Crystal & Case & Functional & N–Si separation averaged over 2 neighbours of the defect's nitrogen atom (64-site supercell, single-k-point sampling) [angstrom] & Defect bond length d_Al-N from a single-k-point calculation in the 64-site supercell [angstrom] \\
\hline
c-silicon & complex of a N substitutional and an Al substitutional (N$_{Si}$–Al$_{Si}$), charge state -1, Cs symmetry & HSE06 at r2SCAN's lattice & 1.801 & 1.948 \\